r2SCAN+U gives CuCm2O4 (space group I4/mmm) a plasma energy of 0.98 eV, an RMS Fermi velocity of 1.83 ×10⁵ m/s, a product of resistivity and mean free path of 100 ×10⁻¹⁶ Ω m², a lowest Drude plasma frequency of 0.44 eV, a highest plasma frequency ωp in any direction of 1.16 eV and an electrical resistivity times electron mean free path (ρ·λ) for transport along the best axis of 74.9 ×10⁻¹⁶ Ω m². DFT (r2SCAN) predicts that Y2CuAuGe2 (space group P3m1) has a plasma energy of 1.45 eV, an RMS Fermi velocity of 3.19 ×10⁵ m/s, a product of resistivity and mean free path of 96.4 ×10⁻¹⁶ Ω m², a lowest Drude plasma frequency of 0.96 eV, a highest plasma frequency ωp in any direction of 1.65 eV and an electrical resistivity times electron mean free path (ρ·λ) for transport along the best axis of 77.9 ×10⁻¹⁶ Ω m².